## In-Ga-O in the amorphous phase (In:Ga at. ratio 2:1), O atom (bonded to 2 In and 2 Ga; to 1 In and 2 Ga without the defect; 2.94 Å from the defect) at an O vacancy holding one H (charge +1; as H on metal; the missing O was bonded to 2 In and 2 Ga; nearest metals Ga at 1.8 Å, Ga at 2.6 Å, In at 2.7 Å, Ga at 3.5 Å and Ga at 3.5 Å)
HSE06 on r2SCAN geometries results
remark: such values missed their lab check; a learned potential made the glass; includes a lasting rearrangement of the glass
¹⁷O NMR quadrupolar coupling parameter C_Q: -2.27 MHz

## decomposition of surface-bound NH₃ to surface-bound NH₂ and H on Ir(111) with 7.8 coadsorbed CO per nm², supercell area of 1.03 nm²
harmonic transition-state theory on r2SCAN+rVV10//rev-vdW-DF2 results
remark: the same calculation in rev-vdW-DF2 missed its lab check on clean surfaces' barriers; the layer rearranges into a higher form than its reference, and a lower one may exist
log10 k_fwd (s⁻¹) at 200 °C: -0.3
log10 k_fwd (s⁻¹) at 300 °C: 2.1
log10 k_fwd (s⁻¹) at 400 °C: 3.8
common logarithm of the rate constant of the back reaction in s⁻¹ per site, at 300 °C and unit coverages: 4.3
log10 of the reactive sticking coefficient at 300 °C, neglecting site blocking by the layer: -5.5

## the aqueous cleavage of the Si-N bond of Si(NH2)F2-N(SiH3)2 (a cluster model of silicon nitride) by H3PO4 with H3O⁺, 3 further explicit waters, etchant at 1 mol/L, its parts already together, associative path
ωB97M-V/SMD//B3LYP-D4 results
remark: this method missed its lab check
electronic energy ΔE of the prereaction complex referenced to the free reactants: -63.3 kJ/mol
electronic energy of the first intermediate (adduct) relative to the separated reactants: -103.7 kJ/mol
electronic energy change from the separated reactants to the second transition state, in which a new Si–O bond is formed: -86.1 kJ/mol
electronic energy of the addition intermediate Int2 relative to the separated-reactant asymptote: -118.0 kJ/mol
ΔEel of the H-transfer transition state TS3 vs. separated reactants: -83.3 kJ/mol
ΔE_elec of the adduct intermediate Int3 vs. separated reactants: -142.6 kJ/mol

## monoclinic ZrO₂, Hf_{Zr}–Ti_{Zr} complex, charge -2, spin 1, about C1 symmetry, nucleus: Ti with 7 O at 2.15 to 2.34 Å, part of the defect and with the most spin
r2SCAN on HSE06 geometries results
remark: not checked against measurements
⁴⁷Ti quadrupolar coupling constant: -18.3 MHz